Simulation summary

## YMn3In9 (space group C2/m)
DFT (PBEsol) results
energy of formation: 0.05 eV/atom

## Pd$_7$Sn$_3$ (space group C2/m), +1% biaxial strain in the (001) plane
optB86b-vdW results
density of states within about 0.2 eV of the Fermi level: 0.425 states/eV per atom

## CuAu-ordered CuInS2 (space group P-4m2), -1.6% biaxial strain in the (001) plane
PET-OMAD-S (machine-learned potential) results
energy relative to the unstrained cell: 2.357 meV/atom
mean in-plane stress, positive in tension: -1.121 GPa

## Cu3Au-type MnPt$_3$
PBEsol+DMFT results
calculated band gap: 0.00 eV